Q: What does r2SCAN + T-matrix and Boltzmann transport give for a hydrogen interstitial defect in Ge (q = -1, without phonon-carrier scattering) (remark: this method missed its lab check on dopants that give free carriers)?
A: The kL (300 K, defect conc. 1e17 cm⁻³) is 60.4 W m-1 K-1, the κL at room temperature with 1 × 10¹⁸ defects/cm³ is 60.0 W m-1 K-1, the phonon contribution to the thermal conductivity at room temperature with 1 × 10¹⁹ defects per cm³ is 57.4 W m-1 K-1, the phonon thermal conductivity at room temperature and a defect density of 1 × 10²⁰ cm⁻³ is 44.3 W m-1 K-1 and the lattice thermal conductivity (LTC) with 1 × 10^21 defects/cm^3 at room temperature is 22.1 W m-1 K-1.

Task: estimate the PBEsol on r2SCAN+rVV10 geometries result for a slab model of the orthorhombic Pca21 Hf0.5Zr0.5O2 (001) surface (free-standing, 6 cation layers) (after uptake of 1 HCl on each of the two surfaces of a 26 Å² cell, polar axis [001], Hf and Zr occupying alternate planes, face polarity assigned from the original cut) (remark: not checked against measurements; the film left that phase as it relaxed, and what it became depends on the search).
Answer: surface excess energy per unit area relative to the parent crystal and gaseous HCl at 0 K, averaged over both sides 0.586 J/m² and E_rel w.r.t. monoclinic P21/c bulk and HCl(g) at 0 K 217.0 meV per cation

Task: estimate the HSE06 result for the complex formed by a phosphorus substitutional on silicon and a hydrogen interstitial defect in orthorhombic Si2N2O (Cmc21) (charge -1, spin 1/2, about C1 symmetry, nucleus: Si with 1 O at 1.62 Å and 3 N at 1.73 to 1.74 Å, 3.11 Å from the atom with the most spin) (remark: this charge is never the stable one).
Answer: atomic spin population (Voronoi partitioning) 0.007 electrons, s-orbital spin population in the atom's PAW sphere 0.002 electrons, Np↑ − Np↓ in the atom's PAW sphere 0.003 electrons and d-orbital spin population in the atom's PAW sphere 0.002 electrons

Q: What does HSE06 at r2SCAN's lattice give for the complex formed by a carbon substitutional on oxygen and a hydrogen interstitial defect in alpha-Al2O3 (charge -1, C1 symmetry, local vibrational mode: the 2nd highest of 4, a bend or wag of H across its bond to C)?
A: The harmonic vibrational frequency is 1163 cm^-1.